Computed values

The (100) face of BaMgAg (I4/mmm) (9.4 Å thin film) was studied in DFT-r2SCAN, where its surface energy σ equals 0.53 J m⁻².

Within optB88-vdW, the (001) surface of Ta2WGe3Si3 (C2) (13.2 Å film) (remark: doubtful: it includes the strain energy of another functional's geometry) is found to have a surface energy σ of 1.80 J m⁻².

Within DFT-r2SCAN, the (110) face of Ag2SnTe3 (Cmc2_1) (13.5 Å thin film) is found to have a surface energy σ of 0.25 J m⁻².

The (10-10) face of La3Pd2CuAl3 (P-62m) (18.8 Å thin film) was studied in DFT-PBEsol, where its surface energy σ equals 1.24 J m⁻².

Within DFT-HSE06, the (10-10) face of RuCuZn2 (R-3m) (7.7 Å thin film) (remark: doubtful: it includes the strain energy of another functional's geometry) is found to have a surface energy σ of 1.52 J m⁻².

The (11-20) surface of CsNdS2 (R-3m) (4.2 Å film) was studied in MACE-MPA-0 (machine-learned potential), where its surface energy σ equals 0.39 J m⁻².

Within HSEsol, the (10-10) face of Y3PdAl3Si2 (P-62m) (5.9 Å thin film) (remark: doubtful: it includes the strain energy of another functional's geometry) is found to have a surface energy σ of 1.46 J m⁻².

The (100) face of CoNi (Pnma) (8.5 Å thin film) was studied in DFT-PBEsol, where its surface energy σ equals 2.62 J m⁻².

Within DFT-PBEsol, the (100) face of HfTi2Ga2 (P4/mbm) (10.8 Å thin film) is found to have a surface energy σ of 2.26 J m⁻².

Within DFT-PBEsol, the (001) face of KScTi2O6 (C2/c) (8.8 Å thin film) is found to have a surface energy σ of 0.77 J m⁻².

The (010) surface of LaBiO2Se (P21/m) (8.1 Å film) was studied in HSE12s (remark: doubtful: it includes the strain energy of another functional's geometry), where its surface energy σ equals 0.56 J m⁻².

Within PBEsol+SOC, the (0001) surface of hcp Co (P63/mmc) (6.0 Å film) is found to have a surface energy σ of 2.57 J m⁻². When Co (β (HCP), P63/mmc) is measured, the mean surface energy is 2.1 J/m².

The (101) surface of VRh (P4/mmm) (6.5 Å film) was studied in MACE-MPA-0 (machine-learned potential), where its surface energy σ equals 1.95 J m⁻².

The (11-20) face of Si4C (R-3m) (3.5 Å thin film) was studied in DFT-HSE06 (remark: doubtful: it includes the strain energy of another functional's geometry), where its surface energy σ equals 0.82 J m⁻².

The (10-10) face of Ta2Mo2CN (P-3m1) (13.4 Å thin film) was studied in r2SCAN+SOC, where its surface energy σ equals 3.09 J m⁻².

Within vdW-DF-C09, the (110) surface of Ru3ZnSi2 (P4/mmm) (8.2 Å film) (remark: doubtful: it includes the strain energy of another functional's geometry) is found to have a surface energy σ of 2.55 J m⁻².

The (100) face of CdHg2S3 (I-4m2) (6.2 Å thin film) was studied in DFT-r2SCAN, where its surface energy σ equals 0.35 J m⁻².

Within HISS, the (001) surface of ZrPdSb (Pnma) (11.9 Å film) (remark: doubtful: it includes the strain energy of another functional's geometry) is found to have a surface energy σ of 1.73 J m⁻².

The (110) surface of Sc3AgIn2 (P4/mmm) (7.1 Å film) was studied in DFT (LDA) (remark: doubtful: it includes the strain energy of another functional's geometry), where its surface energy σ equals 1.37 J m⁻².

Within DFT-r2SCAN, the (100) face of AgHg2AlS4 (I-42m) (5.8 Å thin film) is found to have a surface energy σ of 0.42 J m⁻².

The (100) surface of Ta6WC7 (C2/m) (9.8 Å film) was studied in SevenNet-0 (machine-learned potential), where its surface energy σ equals 1.95 J m⁻².

The (100) face of RhPtNi2 (I-4m2) (5.5 Å thin film) was studied in DFT-PBEsol, where its surface energy σ equals 2.50 J m⁻².

The (010) surface of Bi2S2Se (Immm) (5.5 Å film) was studied in PET-MAD-S 1.6+D3(BJ) (machine-learned potential), where its surface energy σ equals 0.25 J m⁻².

Within r2SCAN-L, the (11-20) surface of NiAs-type ScTe (P63/mmc) (18.2 Å film) (remark: doubtful: it includes the strain energy of another functional's geometry) is found to have a surface energy σ of 0.72 J m⁻².